First-principles data

Calculations on CoRu3Ga4 (P4/mmm) with r2SCAN yield an average net Bader charge per Co atom of -0.24 e, an average net Bader charge per Ru atom of -0.59 e and an average net Bader charge per Ga atom of 0.50 e. With r²SCAN+rVV10, we obtain for K2AgCl3F (Immm, orthorhombic) an average net Bader charge per K atom of 0.87 e, an average net Bader charge per Ag atom of 0.97 e, an average net Bader charge per Cl atom of -0.67 e and an average net Bader charge per F atom of -0.70 e. With r2SCAN, we obtain for Cu3(AsO4)2 (P-1, triclinic) an average net Bader charge per Cu atom of 1.27 e, an average net Bader charge per As atom of 2.81 e and an average net Bader charge per O atom of -1.18 e. Calculations on LaPtIn2 (Cmcm) with r2SCAN yield an average net Bader charge per La atom of 1.58 e, an average net Bader charge per Pt atom of -1.54 e and an average net Bader charge per In atom of -0.02 e.